First-principles data

Task: estimate the r2SCAN-L result for SrMgCu2Hg2 (P-3m1).
Answer: energy of formation -0.17 eV per atom

Task: estimate the r2SCAN+D3(BJ)-ATM result for rhombohedral double perovskite Ba2BiTaO6.
Answer: energy of formation -2.81 eV per atom

Task: estimate the vdW-DF-cx result for hexagonal IrRhZn4Si2 (P-6m2, no. 187).
Answer: energy of formation -0.41 eV per atom

Q: What does GGA-PBEsol give for monoclinic K2Na2Cu4Te3Se (Cm, no. 8)?
A: The energy of formation is -0.52 eV per atom.

Task: estimate the AM05 result for rhombohedral Pb3HgTe4 (R3m, no. 160) (remark: doubtful: it includes the strain energy of another functional's geometry).
Answer: energy of formation -0.17 eV per atom

Q: What does DFT-LDA give for tetragonal V2Ir3Mg (P4/mmm, no. 123) (remark: doubtful: it includes the strain energy of another functional's geometry)?
A: The energy of formation is -0.44 eV per atom.

Task: estimate the GGA-PBEsol result for Pb3Si4Ge7 (R3m).
Answer: energy of formation 0.22 eV per atom

Q: What does r²SCAN give for orthorhombic LiSi2As3 (Imm2, no. 44)?
A: The energy of formation is -0.27 eV per atom.

Q: What does r2SCAN+D3(BJ) give for monoclinic As2Te2Se (P2_1/m, no. 11) (remark: doubtful: it includes the strain energy of another functional's geometry)?
A: The energy of formation is 0.04 eV per atom.

Q: What does HSE give for HfZr3O (Pm-3m) (remark: doubtful: it includes the strain energy of another functional's geometry)?
A: The energy of formation is -1.14 eV per atom.

Task: estimate the RPA@r2SCAN result for tetragonal TiNbZn2 (P4/mmm, no. 123).
Answer: energy of formation -0.15 eV per atom

Task: estimate the rVV10 result for rhombohedral MgY2Se4 (R-3m, no. 166).
Answer: energy of formation -1.41 eV per atom

Task: estimate the AM05 result for LuZr3 (P4/mmm).
Answer: energy of formation 0.07 eV per atom

Q: What does rev-vdW-DF2 give for In2Ga2AlSb5 (R3m)?
A: The energy of formation is -0.09 eV per atom.

Task: estimate the GGA-PBEsol result for tetragonal Mg2Sc2Ir4B (I4/mmm, no. 139).
Answer: energy of formation -0.64 eV per atom

Q: What does OFR2 give for hexagonal Ti6GaSn2 (P-62m, no. 189)?
A: The energy of formation is -0.36 eV per atom.

Task: estimate the MACE-MPA-0 (machine-learned potential) result for trigonal Mn6N (P-31m, no. 162).
Answer: energy of formation -0.17 eV per atom

Task: estimate the r2SCAN+D4 result for trigonal RbSi (P3m1, no. 156).
Answer: energy of formation 0.10 eV per atom

Task: estimate the SevenNet-0 (machine-learned potential) result for hexagonal Nb3Mo3Ge2Si (P-62m, no. 189).
Answer: energy of formation -0.47 eV per atom

Task: estimate the HSE result for tetragonal Ta2Cu2In (I4/mmm, no. 139).
Answer: energy of formation 0.15 eV per atom

Q: What does GGA-PBEsol give for tetragonal RbNaCaH4 (I4mm, no. 107)?
A: The energy of formation is -0.27 eV per atom.

Q: What does BEEF-vdW give for Nb10PbSi (C2/m) (remark: doubtful: it includes the strain energy of another functional's geometry)?
A: The energy of formation is 0.00 eV per atom.

Q: What does HSE give for rhombohedral YScCS (R3m, no. 160)?
A: The energy of formation is -1.49 eV per atom.

Task: estimate the HSE result for hexagonal Hf4SiC2S (P-6m2, no. 187).
Answer: energy of formation -1.16 eV per atom